DFT results

Task: estimate the PBEsol+U+SOC result for a (10-10) film of SmCd2 (about 9 Å thick, with Li for the outermost Cd).
Answer: work function 3.33 eV

Task: estimate the r²SCAN result for monoclinic ZrV6MnFe (No. 8).
Answer: volume 13.4 Å³/atom

Task: estimate the r²SCAN result for an orthorhombic ZnTiO3(010) slab (No. 36) (20.5 Å film).
Answer: ionization energy 6.47 eV

Q: What does r²SCAN give for the (010) surface of UWC2 (Pnma) (8.0 Å film)?
A: The density of states within about 0.2 eV of the Fermi level is 1.288 states/eV per atom.

Task: estimate the r²SCAN result for rhombohedral LiRuO3 (No. 167).
Answer: volume 9.6 Å³/atom

Task: estimate the PBEsol result for a Mo_Na^{0} center (site 2 of 2) in triclinic NaMoO2 (No. 2) (32-atom cell).
Answer: density of states within about 0.4 eV of the Fermi level 0.285 states/eV per atom

Task: estimate the r²SCAN result for a V_N^{0} center in hexagonal Cr2RhN (No. 187) (36-atom cell).
Answer: mean outward shift of the defect site's first shell of neighbours 0.037 Å and largest shift of a host atom 0.051 Å

Task: estimate the PBEsol result for In substituting for Sc (8-fold site) in Sc5Sb3S (P63/mcm) (5% In).
Answer: density of states within about 0.4 eV of the Fermi level 0.688 states/eV per atom

Task: estimate the PBEsol result for a W_Ti center in tetragonal TiAu2 (No. 139) (1 in 9).
Answer: density of states within about 0.4 eV of the Fermi level 0.725 states/eV per atom, spin polarisation near the Fermi level 15.05 %, net spin moment of the cell 2.258 μB and largest spin moment on one atom 0.389 μB

Task: estimate the rVV10 result for a (110) film of MgF2 (about 10 Å thick, with Br for the outermost F).
Answer: electron affinity 4.13 eV

Q: What does r2SCAN+rVV10 give for an Ag_Pb center (site 1 of 2) in monoclinic Pb3S2Te (No. 15) (1 in 18)?
A: The theoretical widest gap near the Fermi level is 0.777 eV and the theoretical gap between filled and empty levels is 0.000 eV.

Task: estimate the PBEsol result for a Pb_Sr center in orthorhombic Sr2CeO4 (No. 55) (1 in 8).
Answer: lattice constant a 6.076 Å, lattice constant b 10.29 Å, lattice constant c 3.595 Å, mean distance from the doped site to its 6 nearest neighbours 2.583 Å and change in volume per atom 0.482 %

Task: estimate the optPBE-vdW result for a neutral Hg vacancy (next to 4 Te) in HgZn2SeTe2 (P3m1) (36-atom cell, from the pure elements) (remark: doubtful: it includes the strain energy of another functional's geometry).
Answer: defect formation energy 0.21 eV

Task: estimate the r²SCAN result for orthorhombic Rh5Cu2 (No. 71).
Answer: density of states within about 0.4 eV of the Fermi level 1.234 states/eV per atom

Task: estimate the HSE06 result for monoclinic Li2GeZrSe4 (No. 10).
Answer: energy of formation -1.15 eV/atom

Task: estimate the PBEsol result for a tetragonal CaAgCuSi2(100) slab (No. 119) (4.1 Å film).
Answer: density of states within about 0.2 eV of the Fermi level 0.605 states/eV per atom